Computed values

ordered LiCl$_{0.25}$I$_{0.75}$ [P3m1] by PBEsol+D3(BJ) => electron effective mass 0.38 m_e
InScZnO4 [R3m], +3% uniaxial strain along [1-100] by LAK => electron effective mass 0.29 m_e